DFT results

- α-Al2O3, Si_{Al}-V_{Al}, charge -1, spin 1/2, about C1 symmetry, nucleus: Si with 6 O at 1.75 to 1.88 Å, part of the defect, 7.92 Å from the atom with the most spin: DD-PBE0 on HSE06 geometries (remark: the isotropic part lacks core polarization) Fermi-contact hyperfine coupling a for silicon-29 0.16 MHz, silicon-29 dipolar hyperfine coupling constant (A∥ − A_iso)/2 -0.10 MHz
- wet-etch step in which H3PO4 in water breaks the Hf-O bond of the HfO2 cluster model Hf(OH)3-OHf(OH)3, no further explicit waters, etchant at 1 mol/L, a path on which the metal first binds the new group: ωB97M-V/SMD//B3LYP-D4 (remark: this method missed its lab check; the metal has fewer neighbors than in many solids, so may react far more easily than its film; the metal may hold too few waters; ωB97M-V's barriers on metals are below measured ones; forms with a further bridge, which can be much lower, were left out) gas-phase electronic component of the free-energy barrier at 25 °C 95.1 kJ/mol, implicit-solvent correction to the activation free energy at 25 °C -28.8 kJ/mol, ΔZPE‡ at 25 °C -3.1 kJ/mol, thermal enthalpy term ΔH‡_therm of the Gibbs energy of activation at 25 °C -2.5 kJ/mol, −TΔ‡S (25 °C) 4.1 kJ/mol
- anatase TiO2(001) hydroxylated to 4.7 terminal OH groups/nm², C atom (in C7H20NSi, which has no bond to the surface; bonded to 2 H, N and C; one of 2 alike) of reacted SiMe3(NEt2) (turned into C7H20NSi (with H from the slab, with no bond to the surface)), θ = 0.78 nm⁻²: HSE06 ΔSCF on r²SCAN+rVV10 geometries (remark: its lab check passed, but had no case like this; the real surface's full reconstruction is left out; other products may be lower) C 1s BE (vs. E_vac of the adsorbate-free surface, one-point calibration to experiment) 292.30 eV
- 4H-SiC, B_{Si}-Mg_{Si}, polytype 4H, defect charge 0, local symmetry C1: HSE06 at r²SCAN's lattice (remark: the ground state's spin is unsure) minimum B-C bond distance at the defect site 1.672 Å
- amorphous Ga-Zn mixed oxide with a molar Ga-to-Zn ratio of 5:1, O atom (bonded to 3 Ga; 3.53 Å from the defect) at interstitial H (charge +1; as a hydroxyl; nearest metals Ga at 2.3 Å, Ga at 2.4 Å, Ga at 2.7 Å, Ga at 2.9 Å and Ga at 3.1 Å): r²SCAN (remark: not checked against measurements; a learned potential made the glass; without the cell's charged background, about 0.2 eV higher per unit of positive charge; with the core hole its sign may differ) initial-state ΔBE(O 1s) vs. the O mean in the defect-free film -0.15 eV, defect-induced initial-state shift in the O 1s binding energy of the same atom 0.05 eV
- reaction SiI3OC(CH3)(CHC(CH3)(O))* ⟶ acac* + SiI3* on a NiSi(010) slab terminated by Ni and Si (cell axes ordered b < a < c), acac: acetylacetonate: optB88-vdW//rev-vdW-DF2 (remark: not checked against measurements; a lower, chelated state may have been missed; an adsorbate has partly split) surface reaction energy ΔE, each adsorbate in its own cell -1.52 eV
- interstitial H in amorphous In-Ga-Zn oxide (In:Ga:Zn = 2:1:1), 171-atom sample no. 4: HISS + transition-state theory with r²SCAN prefactors (remark: a learned potential made the glass; the activation energy is too high, to judge by measurements) log10 of the diffusion pre-exponential factor D_0 in cm²/s, charge state +1, 100 to 400 °C -2.1
- SiH3Cl adsorbed on Sc/Si-terminated ScSi(010) (axes c < a < b): rev-vdW-DF2 (remark: some starts fell apart, so it may be short-lived) shortest Si(adsorbate)–Si(surface) bond length 2.53 Å, shortest Si-Sc distance (adsorbate Si, surface Sc) 2.79 Å, shortest H-Sc distance (adsorbate H, surface Sc) 2.17 Å, maximum Si–H bond distance in the adsorbate 1.71 Å, intramolecular Si–Cl bond length of the adsorbed species 2.15 Å